- TiVAs (101) surface (space group P4/nmm, tetragonal), t$_{film}$ = 9.5 Å: PBEsol+DMFT largest long-lived d-shell local moment in the paramagnetic state 0.621 μB, maximum equal-time d-shell moment 2.046 μB, quasiparticle mass enhancement factor m*/m$_b$ 1.404
- Sc$_4$NS (010) surface (space group C2/m, monoclinic), t$_{film}$ = 10.0 Å: r2SCAN mean nearest-neighbour distance 2.227 Å, geometric slab thickness excluding atomic radii 8.988 Å, closest atom–atom distance 1.983 Å